DFT results

Q: What does ωB97X-D3(BJ) give for gas-phase ligand exchange between Ti(CH3)Cl3 and BH3 to form TiHCl3 and BH2CH3?
A: The Δ_rS(298 K, 1 bar) is 21.8 J/(mol K) and the zero-point energy correction to the reaction enthalpy is 2.9 kJ/mol.

Q: What does RPBE//rev-vdW-DF2 give for the reaction Ru(dmbd)(CO)3* → Ru(CO)3* + dmbd* on Ru(10-11) (dmbd: 2,3-dimethylbutadiene) (remark: this method puts whole depositions too far uphill; a ligand is bound by another atom than usual)?
A: The ΔE_r (each adsorbed species calculated separately) is -0.43 eV.

Q: What does ωB97M-V//ωB97X-D3(BJ) give for the gas-phase abstraction Ru(C2H5)Cp(CO)2 + CH3 → Ru(CH3CH)Cp(CO)2 + CH4 (remark: this method missed its lab check on transition metals' reaction enthalpies)?
A: The Δ_rH(298 K) is -34.7 kJ/mol, the ΔG_rxn (100 °C, 1 bar) is -36.3 kJ/mol, the ΔG_rxn (200 °C, 1 bar) is -36.4 kJ/mol, the ΔG_rxn (300 °C, 1 bar) is -36.3 kJ/mol and the ΔG_rxn (400 °C, 1 bar) is -36.1 kJ/mol.

Q: What does transition-state theory on r2SCAN-D4//PBE0-D3(BJ) give for the gas-phase reaction Mg(OEt)2 → Mg(OH)(OEt) + C2H4 (remark: not checked against measurements)?
A: The lg(k∞/s⁻¹) at T = 200 °C is -14.0, the lg(k∞/s⁻¹) at T = 300 °C is -9.1 and the lg(k∞/s⁻¹) at T = 400 °C is -5.7.

Task: estimate the r²SCAN result for a Zn atom (bonded to 4 O; 2.37 Å from the defect) at an O vacancy (charge 0; the missing O was bonded to 1 In and 3 Zn; nearest metals In at 1.5 Å, Zn at 1.5 Å, Zn at 2.4 Å, Zn at 2.9 Å and In at 3.5 Å) in amorphous In-Ga-Zn oxide (In:Ga:Zn = 5:1:6) (remark: such values missed their lab check; a learned potential made the glass; it may ionize in a larger cell).
Answer: ⁶⁷Zn NMR quadrupolar coupling parameter C_Q 28.9 MHz and EFG asymmetry parameter η 0.16

Task: estimate the HSE06 on r2SCAN geometries result for an O atom (bonded to 1 In and 2 Ga; 3.94 Å from the defect) at interstitial H (charge -1; as H on metal; nearest metals In at 1.7 Å, Ga at 1.9 Å, Zn at 2.9 Å, Ga at 3.0 Å and Ga at 3.2 Å) in amorphous In-Ga-Zn oxide (In:Ga:Zn = 3:1:2) (remark: such values missed their lab check; a learned potential made the glass; usually not the lowest form at this charge).
Answer: ¹⁷O quadrupole coupling C_Q (eQV_zz/h) 4.91 MHz

Q: What does rev-vdW-DF2 give for HN(CH3)2 on Al/Ni-terminated NiAl(110)?
A: The closest N(ads)–Al(surf) contact is 2.13 Å and the intra-adsorbate C–N bond length is 1.48 Å.

Q: What does r2SCAN-D4//ωB97X-D3(BJ) give for gas-phase dissociative attachment (e + Ge(NCO)4 → NCO + Ge(NCO)3⁻) (remark: not checked against measurements)?
A: The reaction threshold energy from thermochemistry at 0 K is 0.08 eV.

Task: estimate the rev-vdW-DF2 result for the reaction Al(Me-amd)(CH3)2* → Al(CH3)2* + Me-amd* on Cu(111) (Me-amd: N,N'-dimethylacetamidinate) (remark: this method puts whole depositions too far uphill).
Answer: ΔE_r (each adsorbed species calculated separately) 0.60 eV

Task: estimate the r2SCAN+rVV10 result for wurtzite-structure Zn0.67Mg0.33O with 8.33% of its cation sites occupied by Sr (stress-free, one quasi-random Zn28Mg16Sr4O48 cell, uniform polarization reversal through the layered hexagonal structure) (remark: not checked against measurements).
Answer: energy barrier for polarization reversal 67.4 meV per formula unit, energy difference between the reversed and initial states at fixed dopant positions 1.6 meV per formula unit and ferroelectric polarization P_s along c, half of the total reversal 2P_s 77.1 μC cm⁻²

Q: What does ωB97M-V/SMD//B3LYP-D4 with no outer waters and a literature proton hydration energy give for the reaction [AuCl(H2O)](aq) ⇌ [AuCl(OH)]⁻(aq) + H⁺(aq) (remark: this method missed its lab check; the method's mean absolute error on like measurements is 4.1 log units)?
A: The acid dissociation constant (pKa) at 25 °C is 5.5 and the standard reaction free energy ΔG° at 25 °C is 31.6 kJ/mol.

Task: estimate the vdW-DF2 result for dicobalt hexacarbonyl tert-butylacetylene adsorbed on W(110), with half a layer of O in threefold hollows (2×1) (coverage 0.59 per nm², intact) (remark: a bond of the surface opens).
Answer: shortest bond length between an C atom of the adsorbate and an W atom of the surface 2.15 Å

Q: What does rev-vdW-DF2 give for substitutional Sn on one Si site 3.1 Å below the Si-terminated PtSi(011) surface (axes b < a < c)?
A: The Δz of Sn from the topmost clean-surface atoms (positive outward) is -2.90 Å, the off-site displacement of Sn is 0.16 Å, the distance from the tin atom to its nearest platinum neighbor is 2.58 Å, the distance from the tin atom to its nearest silicon neighbor is 3.00 Å, the Sn Bader charge is 0.94 e and the maximum host-atom displacement is 0.36 Å.

Q: What does HSE06 on r2SCAN geometries give for an O atom (bonded to 2 Ga and 2 Zn; 3.77 Å from the defect) at an O vacancy holding one H (charge -1; as H on metal; the missing O was bonded to 2 In, 1 Ga and 1 Zn; nearest metals Zn at 1.8 Å, In at 1.8 Å, Ga at 1.9 Å, In at 2.7 Å and Ga at 3.3 Å) in non-crystalline InGaZnO4 formed by cooling at 270 kelvin per picosecond (remark: such values missed their lab check; a learned potential made the glass; it may ionize in a larger cell; metals trap two of the electrons, and in HSE06 such forms are almost never as stable as charge +1; includes a lasting rearrangement of the glass)?
A: The ¹⁷O quadrupole coupling C_Q (eQV_zz/h) is -2.81 MHz.

Q: What does CCSD(T)-corrected RPA+rSE//r2SCAN+rVV10 give for acetylacetone (enol) adsorbed on Si(111), with one H on each top Si atom (coverage 0.87 per nm², intact) (remark: not checked against measurements; at best metastable, as a reacted form is lower in r2SCAN+rVV10)?
A: The electronic adsorption energy ΔE_ads, exothermic negative is -0.35 eV.

Task: estimate the harmonic transition-state theory on RPBE//rev-vdW-DF2 result for H transfer from H2O* to hfac* to form Hhfac* and OH* on the Rh(111) surface (Hhfac: hexafluoroacetylacetone (enol), hfac: hexafluoroacetylacetonate) (remark: the saddle is mainly another motion than the bond's breaking).
Answer: log₁₀(k_1/s⁻¹), forward step, per site with θ = 1 for each adsorbed reactant, T = 200 °C 7.6, log₁₀(k_1/s⁻¹), forward step, per site with θ = 1 for each adsorbed reactant, T = 300 °C 8.1, log₁₀(k_1/s⁻¹), forward step, per site with θ = 1 for each adsorbed reactant, T = 400 °C 8.5 and 300 °C reverse rate constant per site at unit coverages, log10(k/s⁻¹) 11.9